Calculations on a single-atom Al adsorbate on the Se face of unsupported Janus 2H MoSSe monolayer with r²SCAN+rVV10 yield a thermodynamically stable charge state with the Fermi level at mid-gap of 1 e. With r²SCAN+rVV10, we obtain for Pd interstitial within a freestanding 2H-MoSe2 monolayer a thermodynamically stable charge state with the Fermi level at mid-gap of 0.00 e. Calculations on interstitial Al inside the layer in free-standing monolayer 2H-WS2 with r²SCAN+rVV10 (remark: a further charge may be stable) yield a thermodynamically stable charge state with the Fermi level at mid-gap of 0.00 e. With hybrid DFT (HSE06), we obtain for interstitial Zr inside the layer in free-standing monolayer ZrNCl (β) (remark: a further charge may be stable; a charge is only barely stable) a thermodynamically stable charge state with the Fermi level at mid-gap of 2 e, a most positive thermodynamically stable charge of 2 e and a lowest accessible stable charge state q of 0.00 e. Calculations on an interstitial zinc atom in zinc-blende boron nitride (with the pure elements as reservoirs) with rev-vdW-DF2 with HSE06 band edges (remark: a lower state may be missing; the guest may have taken a host atom's site; not converged with the cell's size; not checked against measurements) yield an equilibrium charge state for a mid-gap Fermi level of 0.00 e. Calculations on Nb on Mo's site beside O on Te's site in free-standing monolayer 2H-MoTe2 with hybrid DFT (HSE06) yield a thermodynamically stable charge state with the Fermi level at mid-gap of -1 e, a most positive thermodynamically stable charge of 0.00 e and a lowest accessible stable charge state q of -1 e. Calculations on Si on Sn's site in free-standing monolayer SnSe (puckered) with dielectric-dependent range-separated hybrid r²SCAN yield a thermodynamically stable charge state with the Fermi level at mid-gap of 0.00 e, a most positive thermodynamically stable charge of 2 e and a lowest accessible stable charge state q of 0.00 e. Calculations on a substitutional carbon pair on neighboring Se sites in opposite sublayers of substrate-free monolayer WSe2 (2H phase) with hybrid DFT (HSE06) yield a thermodynamically stable charge state with the Fermi level at mid-gap of -1 e, a most positive thermodynamically stable charge of 0.00 e and a lowest accessible stable charge state q of -2 e. Calculations on an adatom of Ni on free-standing monolayer antimonene (buckled honeycomb) with dielectric-dependent range-separated hybrid r²SCAN yield a thermodynamically stable charge state with the Fermi level at mid-gap of 0.00 e, a most positive thermodynamically stable charge of 1 e and a lowest accessible stable charge state q of -1 e. With dielectric-dependent range-separated hybrid r²SCAN, we obtain for a lone Ni adatom on free-standing phosphorene-like (puckered) monolayer GeS a thermodynamically stable charge state with the Fermi level at mid-gap of 0.00 e, a most positive thermodynamically stable charge of 1 e and a lowest accessible stable charge state q of -2 e. Calculations on S on Se's site in free-standing monolayer GeSe (puckered) with r²SCAN+rVV10 yield a thermodynamically stable charge state with the Fermi level at mid-gap of 0.00 e. With hybrid DFT (HSE06), we obtain for an adatom of Pt on free-standing monolayer GaS (remark: a charge is only barely stable) a thermodynamically stable charge state with the Fermi level at mid-gap of 0.00 e, a most positive thermodynamically stable charge of 1 e and a lowest accessible stable charge state q of -1 e.